compound & space group & case & measured & method & result \\
\hline
tetragonal LaPtGe$_{2}$Sn & I4mm & - & - & r2SCAN-L & density of states within about 0.2 eV of the Fermi level 0.300 states/eV per atom \\
tetragonal Hf$_{2}$Nb$_{2}$Zn & I4/mmm & - & - & HISS & density of states within about 0.2 eV of the Fermi level 0.843 states/eV per atom \\
rhombohedral Nb$_{2}$V$_{3}$Al & R$\bar{3}$m & - & - & PBEsol & density of states within about 0.2 eV of the Fermi level 1.019 states/eV per atom; shear modulus (Hill average) 70.90 GPa; Young's modulus (Hill average) 188.3 GPa; elastic constant C11 264.9 GPa; elastic constant C12 167.0 GPa; elastic constant C13 111.6 GPa \\
corundum V$_{2}$O$_{3}$ & - & (11$\bar{2}$0) plane strained biaxially by +2%, remaining dimensions unchanged & unstrained V2O3 (R-3c): ordered moment = 1.2 μB (for V) & mBEEF & density of states within about 0.2 eV of the Fermi level 0.547 states/eV per atom; spin polarisation near the Fermi level 100 %; largest spin moment on one atom 1.966 μB \\